crystal & symmetry & method & remark & ΔE$_{mix}$ vs. I$\bar{4}$2d AgGaSe$_2$ and I$\bar{4}$2d NaGaSe$_2$ [meV atom⁻¹] \\
\hline
NaAgGa$_2$Se$_4$ & I$\bar{4}$, no. 82 & DFT (LDA) & doubtful: the cell and its end members may not have kept one structure & 14.34 \\